Compound & System & Functional & Remark & Result \\
\hline
NH$_2$/NH-terminated amorphous Si$_3$N$_4$ (4.3 NH$_2$/nm², 4.3 NH/nm²) & tetrakis(dimethylamido)hafnium adsorbed on a full inhibitor layer of (3-aminopropyl)triethoxysilane (bound by APTES → SiC9H22NO3* + H*; 1.7 per nm²), 10 Pa gas pressure, 1.16 nm² cell & transition-state theory on rev-vdW-DF2//r2SCAN+rVV10 & not checked against measurements; one patch of a glass that a learned potential made; the reference layer relaxed to a lower form; the slab has a lower form; with estimated vibrations & log10(equilibrium coverage) of the molecularly adsorbed species at 250 °C, as a fraction of sites and with reactions neglected -13.5 \\
a-HfO$_2$ with an OH site density of 6.7 sites/nm² & reaction C3H7O* + H2O → iPrOH + OH* at a full inhibitor layer of isopropanol (bound by iPrOH + OH* → C3H7O* + H2O; 5.0 per nm²), simulation cell cross-section 1.19 nm² & r2SCAN+rVV10 & one patch of a glass that a learned potential made; other bonds change too; the product isn't quite the equation's & newly formed O-Hf bond length in the product 2.18 angstrom \\
methylated amorphous SiO$_2$ as a model for SiOCH, with 2.8 Si–CH$_3$ nm⁻² and 1.4 OH nm⁻² & H2 adsorbed on a full inhibitor layer of butyltrihydroxysilane (bound by Si(nBu)(OH)3 → SiC4H11O3* + H*; 2.8 per nm²), simulation cell cross-section 1.45 nm² & r2SCAN+rVV10 & one patch of a glass that a learned potential made; the slab may have a lower form & shortest H–O distance between the molecule and the surface (H in the molecule, O in the surface) 2.58 angstrom; Bader net charge of the adsorbate 0.00 e \\
bare c-TaN(100) (distorted) & tetrakis(dimethylamido)hafnium adsorbed on a full inhibitor layer of ethanol (bound by EtOH → C2H5O* + ½ H2; 7.8 per nm²), less one molecule per cell,, simulation cell cross-section 1.54 nm² & rev-vdW-DF2//r2SCAN+rVV10 & not checked against measurements; its electronic state is in doubt; the ideal slab's distortion is peculiar to this cell & ΔE$_{ads}$ for the molecularly adsorbed state (negative = stable) -0.58 eV \\
clean Ru(0001) & reaction SiH(NMe2)3 → Si(NMe2)3* + H* (SiH(NMe2)3 = tris(dimethylamino)silane) at a full inhibitor layer of butanethiol (bound by BuSH → C4H9S* + ½ H2; 5.7 per nm²), less one molecule per cell,, simulation cell cross-section 1.57 nm² & r2SCAN+rVV10 & not checked against measurements; a higher saddle may lie on the way & energy of the transition state with respect to the separated reactants 2.18 eV; barrier height measured from the adsorbed state 2.78 eV \\
Ge(100)-(2×1), with one H on each dimer atom versus amorphous SiO2 with 4.1 OH per nm² & initial uptake of RuO4 with no inhibitor, precursor at 10 Pa & transition-state theory on r2SCAN+rVV10 (no better than guessing on published processes) & this method missed its lab check on sticking probabilities; first steps on ideal surfaces, not a film's selectivity; one patch of a glass that a learned potential made; the limits are for a further step that takes 1 s or no time; the slab has a lower form; this approach missed its lab check on selectivity & lower-bound log10 uptake selectivity (rate on H-terminated Ge over rate on SiO$_2$) at 150 °C 11.3; lower-bound log10 uptake selectivity (rate on H-terminated Ge over rate on SiO$_2$) at 250 °C 9.9; lower-bound log10 uptake selectivity (rate on H-terminated Ge over rate on SiO$_2$) at 350 °C 8.8; upper bound on log₁₀[r$_{uptake}$(H-terminated Ge)/r$_{uptake}$(SiO$_2$)] at T = 150 °C 23.4; upper bound on log₁₀[r$_{uptake}$(H-terminated Ge)/r$_{uptake}$(SiO$_2$)] at T = 250 °C 22.0; upper bound on log₁₀[r$_{uptake}$(H-terminated Ge)/r$_{uptake}$(SiO$_2$)] at T = 350 °C 20.8 \\
a-Al$_2$O$_3$ with an OH site density of 7.2 sites/nm² & MoCl5 adsorbed on a full inhibitor layer of FC6H4NH2 (bound by FC6H4NH2 + OH* → C6H5NF* + H2O; 3.6 per nm²), less one molecule per cell,, 10 Pa gas pressure, 1.11 nm² cell & transition-state theory on r2SCAN+rVV10 & not checked against measurements; one patch of a glass that a learned potential made; the slab has a lower form; with estimated vibrations & log10(equilibrium coverage) of the molecularly adsorbed species at 400 °C, as a fraction of sites and with reactions neglected -3.9 \\
bare Co(0001) & reaction Si(nPr)(OMe)3 → Si(nPr)(OMe)2* + OMe* (Si(nPr)(OMe)3 = trimethoxy(propyl)silane), 1.47 nm² cell & RPBE//r2SCAN+rVV10 & r2SCAN+rVV10 missed its lab check on barriers; a higher saddle may lie on the way; a lower path may exist & barrier height measured from the adsorbed state 1.39 eV; energy of the transition state with respect to the separated reactants 2.05 eV \\
TiN(111), with a full layer of O in the places of the next N, and H on one O in three, carrying the product of O-H* + CoCp(CO)2 → O-Co(CO)2* + CpH & reaction Co(CO)2* + H2 → CoH(CO)2* + H* (with that H on an atom that held the fragment), 10 Pa gas pressure, 0.93 nm² cell & transition-state theory on optB88-vdW//r2SCAN+rVV10 & not checked against measurements; includes a rearrangement of the surface; the precursor's own reaction is doubtful; with estimated vibrations & log10 of the surface reaction rate constant relative to the adsorbed state, k in s⁻¹, T = 250 °C 6.5 \\
hydroxylated hexagonal La$_2$O$_3$(0001) (10.0 OH/nm²) & reaction O-H* + MoF6 → O-MoF5* + HF (with that O pulled off the surface in the product's settled form), 10 Pa gas pressure, 1.20 nm² cell & transition-state theory on r2SCAN+rVV10 & this method missed its lab check on sticking probabilities; a higher saddle may lie on the way; an unconfirmed saddle; an upper limit; includes a surface proton's move; the slab has a lower form; the surface has many forms, and lower ones may exist & common logarithm of the net per-site reaction rate in s⁻¹ at 150 °C, competition from other reactions ignored -8.6; common logarithm of the net per-site reaction rate in s⁻¹ at 250 °C, competition from other reactions ignored -4.7; common logarithm of the net per-site reaction rate in s⁻¹ at 350 °C, competition from other reactions ignored -2.0; common logarithm of the net per-site reaction rate in s⁻¹ at 450 °C, competition from other reactions ignored -0.1 \\
W(110) with a (2×1) array of threefold-coordinated O adatoms at a coverage of 0.5 ML & reaction [C4H9S]* + Ru(EtCp)2 → EtCp* + [C4H9S]Ru(EtCp) (Ru(EtCp)2 = bis(ethylcyclopentadienyl)ruthenium) at a full inhibitor layer of butanethiol (bound by BuSH → C4H9S* + ½ H2; 5.3 per nm²), 10 Pa gas pressure, 1.70 nm² cell & transition-state theory on rev-vdW-DF2//r2SCAN+rVV10 & not checked against measurements; an inhibitor lifts off the surface, over an unknown barrier; from a constrained structure, not a true saddle; with estimated vibrations & log10 of the surface reaction rate constant relative to the adsorbed state, k in s⁻¹, T = 250 °C -48.9 \\
Si0.5Ge0.5(100), with OH on each dimer's Si and H on its Ge, on alternate sides of the row & reaction Ge-H* + MoOCl4 → Ge-(MoOCl4·H)*, 1.22 nm² cell, gas at 10 Pa & transition-state theory on r2SCAN+rVV10 & this method missed its lab check on sticking probabilities; an electron probably moves on adsorption; one random arrangement of the alloy; the product can fall back, so it assumes a further step that takes 1 s; with estimated vibrations & common logarithm of the net per-site reaction rate in s⁻¹ at 150 °C, competition from other reactions ignored -13.8; common logarithm of the net per-site reaction rate in s⁻¹ at 250 °C, competition from other reactions ignored -11.4; common logarithm of the net per-site reaction rate in s⁻¹ at 350 °C, competition from other reactions ignored -9.9; common logarithm of the net per-site reaction rate in s⁻¹ at 450 °C, competition from other reactions ignored -9.5 \\